1. a Ge dangling bond (backed by three Ge) near the interface of HfO2 on Ge(001), 0.7 Å into the Ge from interface 2, the lower (001) face of Ge against HfO2, total charge +1, reaction: Ge-H → bare Ge + H in a nearby bond: HISS + transition-state theory with a kT/h prefactor (remark: one path at one site in one model; an end point may not be fully relaxed; the path dips below its end; a carrier stays in the bands, so the reacting atoms have another charge; not checked against measurements) common logarithm of the zero-point-corrected back-reaction rate in s⁻¹ at 125 °C 8.7, common logarithm of the zero-point-corrected back-reaction rate in s⁻¹ at 400 °C 10.6